Computed values

bare Ru(0001) slab, reaction Hf(NMe2)4 → C8H23HfN4* + H* (by C-H scission; Hf(NMe2)4 = tetrakis(dimethylamido)hafnium), 1.01 nm² cell; rev-vdW-DF2//r2SCAN+rVV10 (remark: not checked against measurements); adsorbed-product state energy with respect to the isolated reactants -3.70 eV